First-principles data

Zr₂PtAu intermetallic (P2₁/m, No. 11)
functional: DFT-r2SCAN
NN Zr–Pt separation: 2.78 angstrom
NN Zr–Au separation: 2.83 angstrom

BaTaV2O8 (P1)
functional: DFT-r2SCAN
Néel transition temperature: 24 K
magnetic ordering temperature in the mean-field approximation: 68 K
T_CW: -40 K

UPtIn intermetallic (P6̄2m, No. 189)
functional: DFT-r2SCAN
net magnetic moment μ: 0.00 μ_B/atom
experiment: saturation moment per atom = 0.0833 μB (Fe2P type, polycrystal, 4.2 K, spontaneous moment)

cobalt nickel antimonide CoNiSb (P4/nmm, No. 129)
functional: DFT-r2SCAN
NN Co–Ni separation: 2.49 angstrom
NN Ni–Sb separation: 2.61 angstrom